Calculated properties

single H substituting for one O in amorphous Ga–Zn oxide of composition Ga:Zn = 1:2, charge state -1, H–Zn bonds 1.65 and 1.66 Å, H–Ga bond 2.18 Å, shortest H–O distance 2.54 Å; r²SCAN (remark: a learned potential made the glass; this method's wavenumbers just missed their lab check); maximum harmonic vibrational wavenumber of H 1506 cm-1; Bader atomic charge of H -0.47 e
one H substituting for O in amorphous InGaZnO4, defect charge -1, H bridging Ga and Zn at 1.66 and 1.77 Å respectively, H to nearest O 2.43 Å; r²SCAN (remark: a learned potential made the glass; this method's wavenumbers just missed their lab check); maximum harmonic vibrational wavenumber of H 1640 cm-1; Bader atomic charge of H -0.51 e
an O vacancy holding one H in amorphous In-Ga oxide (In:Ga = 1:2), charge -1, with H bonded to Ga at 1.51 Å, and 2.56 Å from the nearest O; r²SCAN (remark: a learned potential made the glass; this method's wavenumbers just missed their lab check); maximum harmonic vibrational wavenumber of H 2101 cm-1; Bader atomic charge of H -0.37 e
an O vacancy holding one H in amorphous In-Zn oxide (In:Zn = 1:2), charge -1, with H bonded to Zn at 1.67 Å, Zn at 1.70 Å, and 2.46 Å from the nearest O; r²SCAN (remark: a learned potential made the glass; this method's wavenumbers just missed their lab check); maximum harmonic vibrational wavenumber of H 1353 cm-1; Bader atomic charge of H -0.44 e
an O vacancy holding one H in amorphous In-Ga-Zn oxide (In:Ga:Zn = 2:3:1), charge +1, with H bonded to In at 1.98 Å, In at 2.13 Å, In at 2.40 Å, and 2.59 Å from the nearest O; r²SCAN (remark: a learned potential made the glass; this method's wavenumbers just missed their lab check); maximum harmonic vibrational wavenumber of H 1089 cm-1; Bader atomic charge of H -0.49 e
H_i in a-In-Ga-Zn-O (In:Ga:Zn = 1:3:6), defect charge -1, H bridging two Zn at 1.68 and 1.68 Å, H to nearest O 2.28 Å; r²SCAN (remark: a learned potential made the glass; this method's wavenumbers just missed their lab check); maximum harmonic vibrational wavenumber of H 1434 cm-1; Bader atomic charge of H -0.41 e
H_i in a-In-Ga-Zn-O (In:Ga:Zn = 1:1:2), defect charge -1, H bridging two Zn at 1.64 and 1.85 Å, H to nearest O 2.53 Å; r²SCAN (remark: a learned potential made the glass; this method's wavenumbers just missed their lab check); maximum harmonic vibrational wavenumber of H 1493 cm-1; Bader atomic charge of H -0.43 e
interstitial H in amorphous In-Ga-Zn oxide (In:Ga:Zn = 3:1:2), charge -1, with H bonded to In at 1.82 Å, In at 1.92 Å, and 2.74 Å from the nearest O; r²SCAN (remark: a learned potential made the glass; this method's wavenumbers just missed their lab check); maximum harmonic vibrational wavenumber of H 1677 cm-1; Bader atomic charge of H -0.44 e
single H substituting for one O in amorphous In–Zn oxide of composition In:Zn = 1:1, defect charge -1, H bridging two Zn at 1.74 and 1.78 Å, H to nearest O 2.52 Å; r²SCAN (remark: a learned potential made the glass; this method's wavenumbers just missed their lab check); maximum harmonic vibrational wavenumber of H 1189 cm-1; Bader atomic charge of H -0.46 e
V_OH defect (one H inside an O vacancy) in a-In-Ga-Zn-O with In:Ga:Zn = 10:1:1, defect charge -1, H bridging two In at 1.82 and 1.99 Å, H to nearest O 2.60 Å; r²SCAN (remark: a learned potential made the glass; this method's wavenumbers just missed their lab check); maximum harmonic vibrational wavenumber of H 1499 cm-1; Bader atomic charge of H -0.44 e
H_i in a-In-Ga-Zn-O (In:Ga:Zn = 3:2:1), defect charge -1, H bridging two In at 2.00 and 2.02 Å, H to nearest O 2.69 Å; r²SCAN (remark: a learned potential made the glass; this method's wavenumbers just missed their lab check); maximum harmonic vibrational wavenumber of H 1220 cm-1; Bader atomic charge of H -0.49 e
V_OH defect (one H inside an O vacancy) in a-In-Ga-Zn-O with In:Ga:Zn = 2:1:3, defect charge +1, H bridging Zn and In at 1.67 and 1.91 Å respectively, H to nearest O 2.94 Å; r²SCAN (remark: a learned potential made the glass; this method's wavenumbers just missed their lab check); maximum harmonic vibrational wavenumber of H 1444 cm-1; Bader atomic charge of H -0.43 e
H_i in a-In-Ga-Zn-O (In:Ga:Zn = 4:1:1), defect charge -1, H bridging two In at 1.81 and 1.89 Å, H to nearest O 2.71 Å; r²SCAN (remark: a learned potential made the glass; this method's wavenumbers just missed their lab check); maximum harmonic vibrational wavenumber of H 1729 cm-1; Bader atomic charge of H -0.43 e
an O vacancy holding one H in amorphous In-Ga-Zn oxide (In:Ga:Zn = 2:1:2), charge -1, with H bonded to Zn at 1.69 Å, In at 1.82 Å, and 2.58 Å from the nearest O; r²SCAN (remark: a learned potential made the glass; this method's wavenumbers just missed their lab check); maximum harmonic vibrational wavenumber of H 1610 cm-1; Bader atomic charge of H -0.41 e
H_i in a-In-Ga-Zn-O (In:Ga:Zn = 3:1:1), defect charge -1, H bridging Zn and In at 1.57 and 1.98 Å respectively, H to nearest O 2.42 Å; r²SCAN (remark: a learned potential made the glass; this method's wavenumbers just missed their lab check); maximum harmonic vibrational wavenumber of H 1782 cm-1; Bader atomic charge of H -0.43 e
V_OH defect (one H inside an O vacancy) in a-In-Sn-Zn-O with In:Sn:Zn = 3:1:2, defect charge -1, H bridging Sn and In at 1.82 and 2.24 Å respectively, H to nearest O 2.69 Å; r²SCAN (remark: a learned potential made the glass; this method's wavenumbers just missed their lab check); maximum harmonic vibrational wavenumber of H 1454 cm-1; Bader atomic charge of H -0.48 e